First-principles data

1. product complex of the gas-phase reaction Hf(CH3)2Cp2 + SiH(OSiH3)3 → HfH(CH3)Cp2 + Si(CH3)(OSiH3)3, singlet; second reactant: a molecular model of a hydride; surface modeled: silica: ωB97M-V//ωB97X-D3(BJ) (remark: not checked against measurements) enthalpy relative to the separated reactants at 298 K -66.2 kJ mol⁻¹
2. the product complex of the gas-phase abstraction RuF5 + SiCl3 → RuF4 + SiCl3F, quintet: ωB97M-V//ωB97X-D3(BJ) (remark: not checked against measurements) enthalpy relative to the separated reactants at 298 K -447.9 kJ mol⁻¹
3. reactant complex (RC) for MoO2Br2 + Si(OH)(OSiH3)3 → MoO2(OH)Br + SiBr(OSiH3)3 in the gas phase, singlet; second reactant: a molecular model of a lone silanol; surface modeled: silica: PBE0-D3(BJ)//ωB97X-D3(BJ) (remark: not checked against measurements) enthalpy relative to the separated reactants at 298 K -40.4 kJ mol⁻¹
4. the reactant complex of the gas-phase insertion Ru(CH3)Cp(CO)2 + SiH2 → Ru(SiH2CH3)Cp(CO)2, singlet: PW6B95-D3(BJ)//ωB97X-D3(BJ) (remark: not checked against measurements) enthalpy relative to the separated reactants at 298 K -69.3 kJ mol⁻¹
5. exit-channel complex of the gas-phase Ga(CH3)3 + BH3 → GaH(CH3)2 + BH2CH3 ligand exchange, 2S+1 = 1: PBE0-D3(BJ)//ωB97X-D3(BJ) (remark: not checked against measurements) enthalpy relative to the separated reactants at 298 K -158.8 kJ mol⁻¹
6. product complex of the gas-phase protolysis Ir(MeCp)(chd) + CH3OH → Ir(CH3O)(chd) + MeCpH, singlet; MeCpH: 1-methylcyclopentadiene, chd: 1,3-cyclohexadiene: ωB97M-V//ωB97X-D3(BJ) (remark: not checked against measurements) enthalpy relative to the separated reactants at 298 K 89.1 kJ mol⁻¹
7. product complex of the gas-phase reaction RuCp2 + SiF(OSiH3)3 → RuCpF + Si(OSiH3)3(cyclo[CHCHCHCHCH]), singlet; second reactant: a molecular model of a fluoride; surface modeled: silica: PBE0-D3(BJ)//ωB97X-D3(BJ) (remark: not checked against measurements) enthalpy relative to the separated reactants at 298 K 205.9 kJ mol⁻¹
8. reactant complex of the gas-phase ligand exchange Ir(C2H4)2Cp + AlH3 → IrH(C2H4)2 + AlH2Cp, 2S+1 = 1: PBE0-D3(BJ)//ωB97X-D3(BJ) (remark: not checked against measurements) enthalpy relative to the separated reactants at 298 K -82.4 kJ mol⁻¹
9. the reactant complex of the gas-phase abstraction AlF3 + SiCl3 → AlF2 + SiCl3F, doublet: r2SCAN-D4//ωB97X-D3(BJ) (remark: not checked against measurements) enthalpy relative to the separated reactants at 298 K -55.7 kJ mol⁻¹
10. the reactant complex of the gas-phase reaction HN(CH3)2 + cyclo[OSiH2OSiH2OSiH2] → CH3N(CH3)SiH2OSiH2OSiH2OH, singlet; second reactant: a molecular model of a siloxane ring of three Si; surface modeled: silica: r2SCAN-D4//ωB97X-D3(BJ) (remark: not checked against measurements) enthalpy relative to the separated reactants at 298 K -33.9 kJ mol⁻¹
11. reactant complex (RC) for MoO2Br2 + SiH3OH → MoO2(OSiH3)Br + HBr in the gas phase, singlet; second reactant: a molecular model of a lone silanol, in its smallest model; surface modeled: silica: r2SCAN-D4//ωB97X-D3(BJ) (remark: not checked against measurements) enthalpy relative to the separated reactants at 298 K -26.9 kJ mol⁻¹
12. reactant complex of the gas-phase reaction Hf(N(CH3)2)3Cp + SiH3NHSiH3 → Hf(N(SiH3)2)(N(CH3)2)3 + CpH, singlet; second reactant: a molecular model of an imide bridge; surface modeled: silicon nitride: PBE0-D3(BJ)//ωB97X-D3(BJ) (remark: not checked against measurements) enthalpy relative to the separated reactants at 298 K -34.9 kJ mol⁻¹